Computed values

We ran SevenNet-0 (machine-learned potential) on K2Ge2Si2O7 [P-3m1] and found that its compression modulus is 47 GPa.
We ran PBE on Mn2SO4 [#13] and found that its crystallographic density D_x is 2.954 g/cm³, its mean nearest-neighbour distance is 1.686 Å, its cell length a is 5.843 Å, its unit-cell parameter b is 4.653 Å, its lattice constant c is 8.552 Å and its cell angle beta (conventional cell) is 95.27 deg.
When Pb2SnTiO6 [Fm-3m] is calculated with PBE, the orientationally averaged effective hole mass (harmonic average) is 0.504 mₑ.
We ran PET-OMat-S (machine-learned potential) on NbSi4C5 [P3m1] and found that its G_H is 106.8 GPa, its E_VRH is 271.6 GPa, its elastic stiffness constant C11 is 401.1 GPa, its elastic stiffness constant C12 is 90.33 GPa, its elastic stiffness constant C13 is 87.19 GPa and its elastic stiffness constant C33 is 447.9 GPa.